Simulation summary

r²SCAN+rVV10 with HSE06 band edges run on body-centered tetragonal In(101)/trigonal Te(10-10) (remark: this method failed a lab check: a barrier's change between two metals on one substrate) finished: electron injection barrier = 0.491 eV, hole injection barrier = -0.0791 eV
r²SCAN+rVV10 with HSE06 band edges run on In(101)/Al₂O₃(11−20) (corundum type) finished: electron injection barrier = 2.93 eV
r²SCAN+rVV10 with HSE06 band edges run on cubic TiN(100)/cubic BeS(100) (remark: this method failed a lab check: a barrier's change between two metals on one substrate) finished: electron injection barrier = 1.87 eV, hole injection barrier = 2.21 eV
r²SCAN+rVV10 with HSE06 band edges run on hexagonal Ti₂AlC(0001)/cubic ZnS(110) (remark: this method failed a lab check: a barrier's change between two metals on one substrate) finished: electron injection barrier = 0.735 eV, hole injection barrier = 2.67 eV
r²SCAN+rVV10 with HSE06 band edges run on ε-Cu₁₅Si₄(100)/cubic YN(100) (remark: this method failed a lab check: a barrier's change between two metals on one substrate) finished: electron injection barrier = -0.203 eV, hole injection barrier = 1.27 eV
r²SCAN+rVV10 with HSE06 band edges run on hexagonal NdGa₂(0001)/hexagonal CdSe(10-10) (remark: this method failed a lab check: a barrier's change between two metals on one substrate; 4f levels left out) finished: electron injection barrier = -0.392 eV, hole injection barrier = 1.85 eV
r²SCAN+rVV10 with HSE06 band edges run on orthorhombic Ti₉Se₂(010)/PbFCl-type BaHCl(001) (remark: this method failed a lab check: a barrier's change between two metals on one substrate) finished: electron injection barrier = 1.35 eV, hole injection barrier = 3.08 eV
r²SCAN+rVV10 with HSE06 band edges run on tetragonal NbP(103)/rhombohedral ScBO₃(10-14) (remark: this method failed a lab check: a barrier's change between two metals on one substrate) finished: electron injection barrier = 2.35 eV, hole injection barrier = 3.96 eV
r²SCAN+rVV10 with HSE06 band edges run on Nb(110)/TiO2-terminated cubic perovskite-type BaTiO₃(001) finished: electron injection barrier = 0.0845 eV
r²SCAN+rVV10 with HSE06 band edges run on Fm-3m Pt(111) on I222 Ag2BaSnSe4(010) (remark: this method failed a lab check: a barrier's change between two metals on one substrate) finished: electron injection barrier = 0.874 eV, hole injection barrier = -0.00126 eV
r²SCAN with HSE06 band edges run on NiGa/Ga₂AsSb(001) Schottky contact (remark: this method failed a lab check: a barrier's change between two contacts on one III–V crystal; this method failed a lab check: a barrier's change between two nitrides or other such compounds on Si or Ge) finished: electron injection barrier = 0.181 eV, hole injection barrier = 0.230 eV
r²SCAN+rVV10 with HSE06 band edges run on CsCl-type NdHg(100)/anti-bixbyite Mg₃P₂(100) (remark: this method failed a lab check: a barrier's change between two metals on one substrate; 4f levels left out) finished: electron injection barrier = 0.402 eV, hole injection barrier = 1.83 eV
r²SCAN+rVV10 with HSE06 band edges run on tetragonal TaO₂(100)/cubic HfO₂(110) (remark: this method failed a lab check: a barrier's change between two metals on one substrate) finished: electron injection barrier = 0.932 eV, hole injection barrier = 4.50 eV
r²SCAN+rVV10 with HSE06 band edges run on Cr(110)/fluorite-type CaF₂(110) finished: electron injection barrier = 3.26 eV
r²SCAN+rVV10 with HSE06 band edges run on C15 MgCu₂(111)/tetragonal Ca₃BN₃(110) (remark: this method failed a lab check: a barrier's change between two metals on one substrate) finished: electron injection barrier = 0.339 eV, hole injection barrier = 0.952 eV
r²SCAN+rVV10 with HSE06 band edges run on Au(111)/rutile-type SnO₂(110) finished: electron injection barrier = 0.0104 eV [measured: Au on SnO2: Schottky barrier for electrons = 0.98 eV (298 K, photoresponse)]